First-principles data

* trigonal SiO$_{2}$ [P3$_{1}$21, #152], trigonal α-quartz lattice, stretched along [10-11], other strains unconstrained: r2SCAN (remark: the indices depend on the axes' setting, which may be turned 180° about c from the usual one) transverse strain (perpendicular to the load and to [-12-10], at 1% tensile strain) -0.1 %, transverse strain (perpendicular to the load and to [-12-10], at 2.5% tensile strain) -0.2 %, transverse strain (perpendicular to the load and to [-12-10], at 5% tensile strain) -0.5 %, transverse strain (perpendicular to the load and to [-12-10], at 7.5% tensile strain) -1.5 %, transverse strain (perpendicular to the load and to [-12-10], at 8.8% tensile strain) -2.1 %, transverse strain (perpendicular to the load and to [-12-10], at 10% tensile strain) -2.6 %
* amorphous In-Ga-Zn oxide (In:Ga:Zn = 3:1:1), O atom (neighbours Ga at 1.86 Å (which has 4 O), In at 2.09 Å (5 O), In at 2.17 Å (6 O), In at 2.60 Å (6 O)), defect-free, quenched sample 3, 1 eV broadening, energy scale calibrated to ZnO's measured peak: r2SCAN with a full core hole (remark: not checked against measurements; a learned potential made the glass) peak cross-section of the O K-edge absorption (1st of 3 peaks) 0.80 Mb, peak cross-section of the O K-edge absorption (2nd of 3 peaks) 1.01 Mb, peak cross-section of the O K-edge absorption (3rd of 3 peaks) 0.34 Mb
* β-Si$_{3}$N$_{4}$(0001) surface with 6.0 NH$_{2}$/nm² and 6.0 NH/nm², reaction N-H* + Ir(acac)3 → N-Ir(acac)2* + Hacac (first ligand exchange), lateral cell area of 1.50 nm²: HSE06-D3(BJ)//r2SCAN+rVV10 (remark: r2SCAN+rVV10 missed its lab check on barriers; a structure isn't fully relaxed) transition-state energy (relative to the separated reactants) 0.85 eV
* amorphous Ga$_{2}$O$_{3}$ (a-Ga$_{2}$O$_{3}$), Ga atom (neighbours O at 1.88, 1.89, 1.90, 2.01 and 2.09 Å; nearest metal Ga at 2.80 Å; 4.26 Å from the defect) at an O vacancy (charge +1; the missing O was bonded to 2 Ga; nearest metals Ga at 1.8 Å, Ga at 1.9 Å, Ga at 2.6 Å, Ga at 3.6 Å and Ga at 3.6 Å): r2SCAN (remark: not checked against measurements; a learned potential made the glass; the structure isn't a minimum in HSE06; this method's Ga and In couplings were 30 to 70% too small in two measured radicals; the isotropic part lacks core polarization; this form is never the stable one in HSE06) isotropic ⁶⁹Ga hyperfine coupling 26.7 MHz, principal ⁶⁹Ga hyperfine value (smallest in size) 25.2 MHz, principal ⁶⁹Ga hyperfine value (middle in size) 25.3 MHz, principal ⁶⁹Ga hyperfine value (largest in size) 29.4 MHz
* single-layer α-In$_{2}$Se$_{3}$, ε$_{biaxial}$ = -4%, optimised from a polar initial guess, 4-coordinated metal side down and 6-coordinated side up: r2SCAN+rVV10 (remark: not checked against measurements; another form is lower than the polar one) valence band maximum relative to the vacuum above (at 0.12 of the way from Γ to M) -6.390 eV, conduction band minimum relative to the vacuum above (at Γ) -5.181 eV
* one adsorbed W atom on a (0001)-oriented Ru substrate compressed by 3% along both in-plane directions: r2SCAN+rVV10 distance to the nearest Ru atom (at the easiest hop's saddle) 2.26 Å, height above the clean surface's outermost atom (at the easiest hop's saddle) 1.82 Å, Bader charge (at the easiest hop's saddle) 0.49 e, magnitude of its Hirshfeld spin moment (at the easiest hop's saddle) 0.00 μB
* B4-type AlN with 8.33% of its cation sites occupied by La, columnar dopant ordering along the c axis, Al$_{44}$La$_{4}$N$_{48}$ supercell, zero stress, monodomain: HSE06 (remark: not checked against measurements) elastic constant C11 344 GPa, elastic constant C12 137 GPa, elastic constant C13 99 GPa, elastic constant C33 388 GPa, elastic constant C44 98 GPa
* amorphous InGaZnO4 (cooled at 3 K/ps), O atom (bonded to 1 In, 2 Ga and 1 Zn at 1.90 to 2.34 Å), defect-free, quenched sample 7: r2SCAN with semicore states (remark: such values missed their lab check; a learned potential made the glass) quadrupole coupling C_Q of ¹⁷O -0.81 MHz
* amorphous oxide with a metal composition of In:Ga:Zn = 2:1:2, Zn atom (with a share of the trapped electrons; neighbours O at 1.97, 1.99 and 2.43 Å; nearest metal Zn at 2.42 Å; 3.52 Å from the defect) at interstitial H (charge -1; as a hydroxyl; nearest metals Zn at 2.6 Å, In at 2.7 Å, In at 2.7 Å, In at 2.8 Å and Zn at 3.0 Å): r2SCAN (remark: such values missed their lab check; a learned potential made the glass; metals trap two of the electrons, and in HSE06 such forms are almost never as stable as charge +1; includes a lasting rearrangement of the glass; the sign means little, as η is near 1) quadrupole coupling C_Q of ⁶⁷Zn 31.6 MHz, field-gradient asymmetry η 0.85
* bare, unpassivated NiSi(010) (space group No. 62, Pnma setting, b shortest), surface Ni atom (bonded to 4 Si, and to N of the adsorbate; level with the adsorbate-free surface's top heavy atom) beside reacted NF3 (split into N (on Ni and Si) and 3 × F (on Si)), adsorption density 0.89 nm⁻²: PBEsol ΔSCF on r2SCAN+rVV10 geometries (remark: its lab check passed, but had no case like this; the thin slab distorts; the surface is metastable, as it has a lower form; other products may be lower) core-level Ni 2p3/2 binding-energy shift (relative to the substrate's own line) -0.96 eV
* NHNH adsorbate on the mixed molybdenum/nitrogen termination of beta-Mo$_{2}$N(001): RPBE//rev-vdW-DF2 (remark: the same calculation in rev-vdW-DF2 missed its lab check) adsorption energy (negative if bound) -2.55 eV, formation energy (against NH3(g) and H2(g)) 0.70 eV
* α-AlF$_{3}$ (11-20) surface, reaction Al* + F* + SiH4(g) → AlH* + SiH3F(g) at a top Al atom (originally bonded to 5 F), A = 1.39 nm² per surface cell: HSE06-D3(BJ)//r2SCAN+rVV10 (remark: not checked against measurements) reaction energy of the ligand's uptake 0.57 eV
* gas-phase dissociative ionization e⁻ + HfMeF → HfF + CH3⁺ + 2 e⁻: PBE0-D3(BJ)//ωB97X-D3(BJ) (remark: not checked against measurements; the spin-orbit correction may lower a closed shell slightly too much) thermochemical threshold energy at 0 K 12.88 eV
* an O vacancy in a stack of amorphous SiO2 between W(110) electrodes with 1.8 more O per nm², 8.0 Å from the electrode's outer plane at interface 2, in the amorphous SiO2, at a site bonded to 2 Si, 8.8×10¹³ per cm²: LAK (remark: one site in one model) charge state at the electrode's Fermi level 0.00 e, number of Bader electrons that the electrode gains from the defect 0.05
* clean monoclinic HfO$_{2}$(-111) surface, surface Hf atom (bonded to 5 O, and to F of the adsorbate; 1.0 Å below the adsorbate-free surface's top heavy atom) beside reacted NF3 (split into NO (with O from the slab, with no bond to the surface) and 3 × F (on Hf)), adsorption density 0.76 nm⁻²: r2SCAN on r2SCAN+rVV10 geometries (remark: other products may be lower) Bader charge of Hf (ground state) 2.66 e, Bader charge of Hf (with the core hole, counting its charge) 2.80 e
* single Al adatom on uncoated RuAl(110): transition-state theory on r2SCAN+rVV10 with rev-vdW-DF2's prefactor (remark: this method missed its lab check on barriers; the program warned about an electronic state; the slab's magnetism may be an artefact) rate per path of hopping in the second easiest direction (25 °C) 1.7e-05 s⁻¹, rate per path of hopping in the second easiest direction (100 °C) 0.060 s⁻¹, rate per path of hopping in the second easiest direction (250 °C) 670 s⁻¹, rate per path of hopping in the second easiest direction (400 °C) 120000 s⁻¹
* Si dangling-bond defect with one Si–O and two Si–Si back bonds near the interface of the HfO$_{2}$/nitrided SiO$_{2}$ bilayer on (001)-oriented Si, 0.4 Å deep in Si, interface 1, top SiO$_{2}$/Si(001) interface: HISS (remark: one site in one model; the same calculation in HSE06 failed its lab check) effective correlation energy U (charge 0) 1.07 eV
* isolated neutral Al–Cu atom pair, zero of energy at infinitely separated atoms, lowest electronic state obtained: scalar-relativistic ωB97M-V (remark: not checked against measurements) interaction energy (1.1 Å apart) 34.03 eV, interaction energy (1.2 Å apart) 21.62 eV, interaction energy (1.3 Å apart) 13.84 eV, interaction energy (1.4 Å apart) 8.575 eV, interaction energy (1.5 Å apart) 4.977 eV, interaction energy (1.6 Å apart) 2.495 eV
* elementary step AlHBr* + * → AlBr* + H* on Mo(110): rev-vdW-DF2 (remark: this method puts whole depositions too far uphill; a bond is so stretched that an adsorbate may be little more than its pieces) reaction energy (each species adsorbed separately) -0.22 eV
* an isolated pair of neutral Fe and La atoms, lowest electronic state found, head-on collision, by centre-of-mass energy: scalar-relativistic PBE0 (remark: not checked against measurements) distance of closest approach (at 1000 eV) 0.623 Å, distance of closest approach (at 3000 eV) 0.4485 Å
* polar orthorhombic (Pca21) ZrO$_{2}$ with Sn on 25% of the cation sites, 0 GPa, Zr$_{24}$Sn$_{8}$O$_{64}$ quasirandom supercell, single configuration: LDA (remark: not checked against measurements) lattice constant a 5.233 Å, lattice constant b 5.005 Å, lattice constant c 5.041 Å
* amorphous oxide with a metal composition of In:Ga:Zn = 4:1:1, O atom (bonded to 3 In and 1 Zn; 3.17 Å from the defect) at an O vacancy holding two H (charge +2; as one H on metal and a hydroxyl; the missing O was bonded to 4 In; nearest metals In at 2.1 Å, In at 2.2 Å, In at 2.3 Å, In at 2.7 Å and In at 3.6 Å): HSE06 on r2SCAN geometries (remark: such values missed their lab check; a learned potential made the glass; includes a lasting rearrangement of the glass) quadrupole coupling C_Q of ¹⁷O 2.82 MHz
* CsCl-type RuAl(110) / about 10 Å of melt-quenched Ta3SiN2 / CsCl-type RuAl(110) junction, lowest-energy of 3 small samples, layers listed bottom to top, close-packed rows parallel: r2SCAN (remark: a learned potential made the glass) mean Bader charge of the interlayer's Ta atoms 1.43 e, mean Bader charge of the interlayer's Si atoms -0.44 e, mean Bader charge of the interlayer's N atoms -1.72 e
* gas-phase silylation Ni(acac)2 + SiH4 → Ni(SiH3)(acac) + Hacac, Hacac: acetylacetone (enol), acac: acetylacetonate: ωB97X-D3(BJ) H-Si distance (reacting bond in the second reactant) 1.48 Å, H-Si Mayer bond order (reacting bond in the second reactant) 0.96
* (001)-oriented silicon with a clean 2×1 surface, reaction AsH2C(CH3)3(g) → AsHC(CH3)3* + H* (dissociative adsorption) at facing atoms of two dimer rows (bare Si and bare Si), lateral cell size 2.36 nm²: HSE06-D3(BJ)//r2SCAN+rVV10 (remark: its k-points omit Γ, so the gap may be too wide) computed gap of the thin slab with its surface states (before the step) 0.94 eV, highest occupied level of the slab (before the step, relative to vacuum) -5.50 eV, lowest unoccupied level of the slab (before the step, relative to vacuum) -4.56 eV
* OH⁻-induced splitting of InF$_{2}$(H$_{2}$O)-OIn(OH)$_{2}$(H$_{2}$O) (In$_{2}$O$_{3}$ model cluster) at its In–O bond under aqueous conditions, 1 M etchant, +3 explicit H2O, hydrolytic cleavage: LC-ωPBE-D3(BJ)/SMD//B3LYP-D4 (remark: this method missed its lab check; the change with temperature is unreliable; the metal has fewer neighbors than in many solids, so may react far more easily than its film; the metal may hold too few waters; ωB97M-V's barriers on metals are below measured ones; forms with a further bridge, which can be much lower, were left out) log10 of the Eyring rate per bond in s⁻¹ (80 °C, 1 mol/L of etchant) 6.7
* antipolar orthorhombic (Pbca) Hf0.5Zr0.5O2 with Bi on 12.5% of the cation sites and compensating vacancies on 3.12% of the O sites, stress-free, one quasi-random Hf14Zr14Bi4O62 cell: LDA (remark: not checked against measurements) energy relative to the polar Pca21 phase -4.9 meV per formula unit
* ZrO$_{2}$:In (6.25 cat%) in the monoclinic P21/c phase with compensating V_O on 1.56% of sites, in-plane cell vectors of the polar phase's (111) plane scaled by +2% biaxial strain, own orientation of lowest energy, one special quasi-random Zr$_{30}$In$_{2}$O$_{63}$ cell: HSE06 on r2SCAN+rVV10 geometries (remark: not checked against measurements) computed band gap (counting any defect levels) 4.80 eV
* elementary step CHCHCHCHC* → CHCHCHC* + CH* on the Ru/Si-terminated (110) surface of RuSi in the CsCl structure type: harmonic transition-state theory on rev-vdW-DF2 (remark: this method missed its lab check on barriers; a lower minimum than the products' lies just after the saddle) log10 of the backward rate constant in s⁻¹ (300 °C, per site at unit coverages) 9.2
* Sr10Al4Si6O [Immm], r2SCAN structure, axes a < b < c: PBEsol mean Fermi velocity 3.16 ×10⁵ m/s
* isolated neutral Cl–I atom pair, different orbitals for different spins, lowest state found: scalar-relativistic LDA (remark: unlike r2SCAN's) net number of unpaired spins (0.6 Å apart) 2, net number of unpaired spins (0.9 Å apart) 0.00
* reaction Ni(tmeda)Cl* → NiCl* + tmeda* on Al/Ni-terminated NiAl(110), tmeda: tetramethylethylenediamine: rev-vdW-DF2 (remark: this method missed its lab check) activation barrier from the adsorbed reactant 0.62 eV